compound; system; theory; remark; isotropic ¹⁷O hyperfine coupling [MHz]; principal ¹⁷O hyperfine value (smallest in size) [MHz]; principal ¹⁷O hyperfine value (middle in size) [MHz]; principal ¹⁷O hyperfine value (largest in size) [MHz]
amorphous In-Ga oxide (In:Ga = 1:2); "O atom (neighbours Ga at 1.86 Å (which has 4 O), Ga at 1.88 Å (3 O), Ga at 2.00 Å (5 O); 3.51 Å from the defect) at an O vacancy holding one H (charge 0; as H on metal; the missing O was bonded to 2 In and 2 Ga; nearest metals Ga at 1.8 Å, In at 2.0 Å, In at 2.3 Å, Ga at 2.5 Å and Ga at 3.7 Å)"; DFT (r2SCAN); "not checked against measurements; a learned potential made the glass; it may ionize in a larger cell; this form is never the stable one in HSE06"; -47.4; -36.9; -37.1; -68.3
amorphous-phase InGaZnO4; "O atom (neighbours Ga at 1.86 Å (which has 4 O), Ga at 1.88 Å (4 O), Zn at 2.00 Å (3 O); 3.09 Å from the defect) at an O vacancy holding one H (charge 0; as H on metal; the missing O was bonded to 1 Ga and 2 Zn; nearest metals Zn at 1.8 Å, Ga at 1.9 Å, Zn at 2.0 Å, Zn at 2.7 Å and Zn at 3.3 Å)"; HSE06 on r2SCAN geometries; "not checked against measurements; a learned potential made the glass; it may ionize in a larger cell; this form is never the stable one in HSE06"; -32.6; -24.7; -24.8; -48.4